IrPd3As8 [R-3], (0001) surface, 10.4 Å film
functional: DFT-HSE06
density of states within about 0.2 eV of the Fermi level: 0.391 states/eV per atom

HgZn2S2Te [P3m1, trigonal], S_Te⁰ center, vs. pure elements, 24 atoms/cell
functional: DFT-HSE06
remark: doubtful: it includes the strain energy of another functional's geometry
defect formation energy: -0.76 eV

Sc6TeSe [Amm2, orthorhombic]
functional: HISS+SOC
density of states within about 0.4 eV of the Fermi level: 0.699 states/eV per atom
energy of mixing from Sc3Se and Sc3Te in the Cmcm structure: 7.805 meV/atom

Ag2SO3 [P21/c]
functional: DFT-HSE06
calculated smallest direct gap: 3.819 eV
observed: optical gap = 3.31 eV (powder, UV-vis diffuse reflectance)

Au2Ag3Cu2 [Cmmm, orthorhombic]
functional: DFT-PBEsol
calculated band gap: 0.00 eV

Li3YAs2 [P-3m1, trigonal]
functional: DFT-r2SCAN
calculated smallest direct gap: 1.514 eV

NbMoS3Se, Br substituting for Se in a sheet, 1 in 6
functional: DFT-HSE06
calculated widest gap near the Fermi level: 1.190 eV
calculated gap between filled and empty levels: 0.000 eV

KGaH [C2/m, monoclinic]
functional: DFT-PBEsol
volume: 21.2 Å³ per atom

KNa2Sb, (110) slab, roughly 8 Å in thickness, outermost Na sites occupied by Ag
functional: DFT-PBEsol
work function: 3.56 eV

VSiO3(001) [C2/c, monoclinic], 9.9 Å thick film
functional: DFT-PBEsol
remark: not the ground state
largest spin moment on one atom: 2.064 μB

MnN(110) [I4/m, tetragonal], 15.8 Å thick film
functional: HSE12
remark: doubtful
calculated smallest direct gap: 0.466 eV

Ti2MnIr2CoAl2 [P-4m2, tetragonal], Fe_Mn center, 1 of 4 replaced
functional: DFT-r2SCAN
remark: doubtful
substitution energy: -0.19 eV

Ga2AlPAs2 [C2, monoclinic], Pb_Al center, 1 of 6 replaced
functional: DFT-r2SCAN
lattice constant a: 5.638 Å
lattice constant b: 16.93 Å
lattice constant c: 5.648 Å
mean distance from the doped site to its 4 nearest neighbours: 2.715 Å
change in volume per atom: 2.382 %

Y2ZnSn(010) [P21/m, monoclinic], 4.2 Å thick film
functional: DFT-r2SCAN
density of states within about 0.2 eV of the Fermi level: 1.320 states/eV per atom

Cu3Au-type VIr3(311), 5.7 Å thick film
functional: DFT-PBEsol
density of states within about 0.2 eV of the Fermi level: 1.191 states/eV per atom

Sc2CrH6 [Fm-3m, cubic], Li_i⁰ center, cell size N_atoms = 36
functional: DFT-r2SCAN
largest shift of a host atom: 0.310 Å

Au5Cu(10-10) [P-62m, hexagonal], 17.0 Å thick film
functional: DFT-HSE06
density of states within about 0.2 eV of the Fermi level: 0.238 states/eV per atom

Y4SnC2Bi [P-6m2, hexagonal], V_C⁰ center, vs. pure elements, 32 atoms/cell
functional: DFT-r2SCAN
defect formation energy: 1.82 eV

Ru4Ir4Co, (100) slab, thickness t ≈ 8 Å (ordered-cell indices), Rh substitution at the outermost Ir sites
functional: DFT-r2SCAN
net moment: 0.33 μB per atom

In3Se4 [R-3m, rhombohedral], Na_In center (6-fold site), 1 of 12 replaced
functional: rVV10
density of states within about 0.4 eV of the Fermi level: 0.128 states/eV per atom

SrLa2P(11-20) [R3m, rhombohedral], 8.1 Å thick film
functional: DFT-HSE06
density of states within about 0.2 eV of the Fermi level: 1.047 states/eV per atom

TlNO2 [P3121, trigonal]
functional: DFT-PBEsol
volume: 16.0 Å³ per atom

Mg3Cd4S4Se3 [P1, triclinic], V_Se⁰ center (next to 3 Cd and 1 Mg), vs. pure elements, 28 atoms/cell
functional: DFT-HSE06
defect formation energy: 3.24 eV

BiSb3Te6, (010) slab, thickness t ≈ 8 Å (ordered-cell indices), S substitution at the outermost Te sites
functional: DFT-HSE06
calculated smallest direct gap: 1.088 eV